Calculated properties

[rev-vdW-DF2] hydroxylated hexagonal La2O3(0001) surface with 10.0 OH/nm², band of the O-H stretch of OH bonded to three La (one mode per cell) at the reacting site after the step O-H* + O-HfCl3* → (O)2HfCl2* + HCl (earlier: HfCl4 binds at O-H and loses Cl as HCl), 1.2 nm² surface cell (remark: not checked against measurements; one of several forms of this termination; the product may have lower forms): infrared intensity (per cell, field normal to the surface) = 14 km/mol
[G0W0@ωB97X-D3(BJ)//ωB97X-D3(BJ)] gaseous NHBr2, name: dibromoamine (remark: not checked against measurements): binding energy of occupied level 8 (counted from the highest, with levels of like energy grouped) = 23.0 eV, binding energy of occupied level 9 (counted from the highest, with levels of like energy grouped) = 25.0 eV, binding energy of occupied level 10 (counted from the highest, with levels of like energy grouped) = 29.1 eV
[harmonic transition-state theory on r2SCAN+rVV10//rev-vdW-DF2] the reaction HCOOH* → CHOH* + O* on Ir(211) precovered with 1.6 hfac per nm², 1.82 nm² cell, hfac: hexafluoroacetylacetonate (remark: the same calculation in rev-vdW-DF2 missed its lab check on clean surfaces' barriers): log10 of the forward rate constant in s⁻¹ (200 °C) = 1.6, log10 of the forward rate constant in s⁻¹ (300 °C) = 3.4, log10 of the forward rate constant in s⁻¹ (400 °C) = 4.7, log10 of the backward rate constant in s⁻¹ (300 °C, per site at unit coverages) = 2.8
[r2SCAN] C (Fd-3m), B on C's site next to S on C's site, in its lowest form at each charge: transition level above valence band (+1/0) = 3.16 eV, pressure coefficient of the transition level's height above the valence band (+1/0) = 4 meV/GPa, pressure coefficient of the transition level's depth below the conduction band (+1/0) = 1 meV/GPa
[r2SCAN] amorphous In-Ga oxide (In:Ga = 1:2), Ga atom (neighbours O at 1.89, 1.96, 2.00 and 2.01 Å; H at 1.63 Å; nearest metal Ga at 2.96 Å; 1.63 Å from the defect) at interstitial H (charge -1; as H on metal; nearest metals Ga at 1.6 Å, Ga at 1.8 Å, Ga at 2.9 Å, Ga at 3.1 Å and In at 3.2 Å) (remark: such values missed their lab check; a learned potential made the glass; usually not the lowest form at this charge; includes a lasting rearrangement of the glass; the sign means little, as η is near 1): quadrupole coupling C_Q of ⁷¹Ga = -11.5 MHz, field-gradient asymmetry η = 0.95
[PBEsol on HSE06 geometries] c-BN, vanadium atom occupying a boron lattice site, charge +1, spin 1/2, about D2d symmetry, nucleus: B with 4 N at 1.56 to 1.57 Å, 3.62 Å from the atom with the most spin, mean of 2 alike (remark: not a gapped ground state in this method): isotropic ¹¹B hyperfine coupling a = 0.08 MHz, axial ¹¹B hyperfine coupling b (A∥ = a + 2b) = 0.54 MHz, quadrupole coupling eQVzz/h of ¹¹B = -0.12 MHz, net spin on the atom (in its Voronoi cell) = 0.000 electrons
[ωB97M-V/SMD//B3LYP-D4] second transition state of W-O bond breaking during aqueous etching of WO3 with HCl (modeled by the WO2(OH)-OWO2OH cluster), 3 further explicit waters, etchant at 1 mol/L, its parts already together, a path on which the metal first binds the new group; at this point: W-O breaks: intrinsic atomic orbital charge on the central W = 1.98 e, intrinsic atomic orbital charge on the leaving O = -0.69 e
[r2SCAN with semicore states] a-Ga-Zn-O (cation ratio Ga:Zn = 1:1), O atom (bonded to 2 Ga and 1 Zn at 1.85 to 2.11 Å), defect-free, melt-quenched sample 6 (remark: such values missed their lab check; a learned potential made the glass): quadrupole coupling C_Q of ¹⁷O = 5.04 MHz
[LAK ΔSCF on r2SCAN geometries] amorphous InGaZnO_x (In/Ga/Zn molar ratio 10/1/1), In atom (neighbours O at 2.08, 2.12, 2.13 and 2.25 Å; H at 1.76 Å; nearest metal In at 3.14 Å; 1.76 Å from the defect) at an O vacancy holding one H (charge +1; as H on metal; the missing O was bonded to 2 In and 1 Ga; nearest metals In at 1.8 Å, In at 2.2 Å, Ga at 2.8 Å, In at 3.2 Å and In at 3.6 Å) (remark: not checked against measurements; a learned potential made the glass; without the cell's charged background, about 0.2 eV higher per unit of positive charge): core-level In 3d binding-energy shift (relative to its element's mean in the defect-free film) = 0.36 eV
[HSE06//r2SCAN+rVV10] Ge(111), with one Cl on each top Ge atom, after adsorbing 7.2 O per nm², removal of one surface atom as GeO(g), 1.25 nm² cell (remark: not checked against measurements; a rebuilt layer, which a real surface needn't reach; an upper bound): removal energy (at the easiest site found, with any ligands taken from the surface) = 3.82 eV
[r2SCAN ΔSCF on r2SCAN+rVV10 geometries] NH2/H-terminated GaN(10-10) (one NH2 on each top-layer Ga, one H on each top-layer N), surface N atom (bonded to 3 H and Ga; donating an H bond to N, donating an H bond to O; 0.1 Å above the adsorbate-free surface's top heavy atom) beside reacted acetylacetone (enol) (split into C5H7O2 (with no bond to the surface) and H (on N)), surface coverage 1.01 nm⁻² (remark: its lab check passed, but had no case like this; other products may be lower): core-level N 1s binding energy (from the vacuum level of the adsorbate-free surface, calibrated to one measured line) = 404.09 eV, core-level N 1s binding-energy shift (relative to the substrate's own line) = 3.02 eV, initial-state part of the N 1s shift (relative to the substrate's own line) = 1.34 eV, final-state (screening) part of the N 1s shift (relative to the substrate's own line) = 1.68 eV
[r2SCAN] m-HfO2, nitrogen atom occupying an oxygen lattice site neighboring a calcium atom occupying a hafnium lattice site, charge +3, at a 3-fold site of O, C1 symmetry, local vibrational mode: the highest of 2 (remark: its lab check passed, but had no case like this; the structure may be metastable in r2SCAN): harmonic wavenumber = 993 cm-1, harmonic wavenumber (96-site cell, one k-point) = 996 cm-1, harmonic wavenumber (¹⁵N in place of ¹⁴N at the defect's N) = 971 cm-1
[HSE06] beta-Si3N4, silicon-on-nitrogen antisite neighboring a germanium atom occupying a silicon lattice site, charge +2, spin 1/2, on the N site with 3 Si at a mean 1.74 Å, about Cs symmetry, nucleus: Si with 4 N at 1.73 to 1.74 Å, 4.81 Å from the atom with the most spin, mean of 2 alike (remark: the isotropic part lacks core polarization): isotropic ²⁹Si hyperfine coupling a = -15.0 MHz, axial ²⁹Si hyperfine coupling b (A∥ = a + 2b) = -1.35 MHz
[PBEsol] Pca21 Al:ZrO2 (12.5% Al on the cation sublattice, 3.12% compensating V_O on the O sublattice, dopants filling adjacent (001) cation planes in sequence), σ = 0, Zr28Al4O62 supercell (remark: not checked against measurements; uncertain, as one strain is very soft): Hill bulk modulus = 173 GPa, Hill shear modulus = 69 GPa
[r2SCAN] 4H-SiC, oxygen at an interstitial site neighboring a magnesium atom occupying a silicon lattice site, minimum-energy configuration at every charge state (remark: not checked against measurements): transition level above valence band (0/-1) = 0.58 eV, pressure coefficient of the transition level's height above the valence band (0/-1) = 5 meV/GPa, pressure coefficient of the transition level's depth below the conduction band (0/-1) = -3 meV/GPa
[HSE06 on r2SCAN geometries] a-In-Zn-O (cation ratio In:Zn = 5:1), In atom (neighbours O at 2.10, 2.15, 2.20 and 2.20 Å; H at 1.82 Å; nearest metal Zn at 3.28 Å; 1.82 Å from the defect) at an O vacancy holding two H (charge 0; as two H on metals; the missing O was bonded to 3 In; nearest metals In at 1.8 Å, In at 2.3 Å, In at 2.4 Å, In at 3.1 Å and In at 3.3 Å) (remark: such values missed their lab check, which had only other elements; a learned potential made the glass): quadrupole coupling C_Q of ¹¹⁵In = 268 MHz, field-gradient asymmetry η = 0.55